Computed values

formula; case; functional; remark; most stable defect charge state with the Fermi energy at the valence-band maximum of In0.5Ga0.5As [e]; thermodynamically stable charge state at E_F = E_CBM in In0.5Ga0.5As [e]
C on Ga's site with added H near the interface of Al2O3 on cation-terminated In0.5Ga0.5As(001); 2.9 Å into the In0.5Ga0.5As from interface 1, its upper cation-terminated (001) face against Al2O3; HSE06; "one site in one model; shallow levels aren't counted; includes a wider rearrangement of the stack; the defect moves or rebonds away from this site"; 2; 0.00